Calculated properties

GaP (space group F-43m), intrinsic SF on (111), hole concentration 10×10²⁰ cm⁻³ by PBEsol on r2SCAN geometries (remark: not checked against measurements) → planar fault energy 35.6 mJ/m²
Sn<sub>7</sub>Ir<sub>3</sub> (space group Im-3m), cell and coordinates from the r²SCAN meta-GGA by r2SCAN with spin–orbit coupling + Boltzmann transport with a constant relaxation time (remark: the same calculation in r2SCAN missed its lab check on Hall coefficients for a constant mean free path) → low-field ordinary Hall constant at 295 K (positive if hole-like) 52.1 ×10⁻¹⁰ m³/C
free pair of neutral calcium and hafnium atoms, energies in the center-of-mass system, collision at zero impact parameter, lowest state found by scalar-relativistic r2SCAN (remark: not checked against measurements) → closest-approach distance at 300 eV 0.837 angstrom, closest-approach distance at 1000 eV 0.605 angstrom, closest-approach distance at 3000 eV 0.4313 angstrom
elementary step H<sub>2</sub>O(ads) + Cl(ads) → HCl(ads) + OH(ads) on θ-CuAl<sub>2</sub>(001) with Al termination by harmonic transition-state theory on RPBE//rev-vdW-DF2 → log10 of the reverse rate constant in s⁻¹ at 300 °C, per site at unit coverages 9.4
reaction H2* → 2 H* on Ru(0001) precovered with 0.6 cymene per nm², 1.59 nm² cell, cymene: p-cymene by rev-vdW-DF2 (remark: this method missed its lab check on clean surfaces' barriers) → energy barrier for the surface reaction from the adsorbed initial state 0.01 eV, activation barrier for the back reaction starting from separately adsorbed products 0.65 eV, E<sub>TS</sub> relative to the gas-phase reactant -0.47 eV
2H-WS<sub>2</sub>, Cl<sub>S</sub>-H<sub>i</sub> associate, 2H polytype, at the measured lattice, charge 0, atom: S with 3 W at 2.38 to 2.41 Å, 3.7 Å from the defect by HSE06 ΔSCF on r2SCAN geometries (remark: such values missed their lab check, which had only other elements) → S 2p XPS chemical shift relative to the defect-free host -0.17 eV
Ge, point defect Mn<sub>Ge</sub> by r²SCAN → shortest Mn–Ge bond length, q = 0 2.44 angstrom, Mn off-site displacement, q = 0 0.07 angstrom, shortest Mn–Ge bond length, q = -1 2.42 angstrom, Mn off-site displacement, q = -1 0.09 angstrom
amorphous Ta<sub>2</sub>O<sub>5</sub> with 4.7 OH per 100 Å² of surface, reaction O-H* + Hf(NMe2)4 → O-Hf(NMe2)3* + HNMe2 (Hf(NMe2)4 = tetrakis(dimethylamido)hafnium) at a full inhibitor layer of butanethiol (bound by BuSH + OH* → C4H9S* + H2O; 3.1 per nm²), slab cell with a surface area of 1.27 nm² by rev-vdW-DF2//r2SCAN+rVV10 (remark: not checked against measurements; one patch of a glass that a learned potential made; the slab has a lower form) → E(adsorbed products) − E(separated reactants) -1.47 eV, energy of the separated products relative to the separated reactants -1.18 eV
free pair of neutral lithium and silver atoms, energies in the center-of-mass system, collision at zero impact parameter, lowest state found by scalar-relativistic PBE0 (remark: not checked against measurements) → closest-approach distance at 1000 eV 0.3255 angstrom, closest-approach distance at 3000 eV 0.1928 angstrom
regular Al-O bonding site near the all-amorphous interface of Al<sub>2</sub>O<sub>3</sub> on In<sub>3</sub>GaZn<sub>2</sub>O<sub>8</sub>, 0.0 Å into the amorphous Al2O3 from interface 1, total charge 0, reaction: among the atoms of Al-O + HF, a step that breaks Zn-O, Zn-O, O-H, O-Al and Al-O and forms Ga-O, Zn-O, Zn-O, Zn-O, O-H and Al-O by HSE06 (remark: one path at one site in one model; a more direct path may be much lower; may include a change elsewhere in the stack; not checked against measurements) → E<sub>a</sub>,fwd 0.62 eV, reverse barrier 0.82 eV
wurtzite-structured GaN(0001) thin film with titanium (0001) top and bottom electrodes shorted together, 8 cation planes thick, hcp Ti strained to fit the film, single domain by spin-polarized r2SCAN+rVV10 on geometries relaxed without spin (remark: the same calculation in r2SCAN+rVV10 missed its lab check; an electrode reconstructed; an interface reacted; carriers spilled into the film in r2SCAN+rVV10, so barriers and fields reflect a pinned band edge, not the interface; includes any change in the interface's bonding) → change in electron barrier height on polarisation reversal (pointing away from the electrode minus towards it) -1.31 eV
the aqueous oxidation of the Ge-Ge bond of Ge(GeH3)(SiH3)(OH)-GeH3 (a cluster model of SiGe) by HO2⁻, 3 further explicit waters, etchant at 1 mol/L, one-step oxidation by LC-ωPBE-D3(BJ)/SMD//B3LYP-D4 (remark: this method missed its lab check; ωB97M-V's barriers for Ge and SiGe are far above those from measured etch rates) → overall free-energy barrier ΔG‡ (25 °C, largest climb from the reactants or any earlier minimum) 108.1 kJ mol⁻¹, log10 k (Eyring, per bond, k in s⁻¹, 25 °C, 1 M etchant) -6.1